Crystal; Space group; Functional; Density of states N(E) averaged over approximately EF ± 0.4 eV [states/eV per atom]
tetragonal AlNi6Zr; P4/mmm, tetragonal; PBEsol; 0.770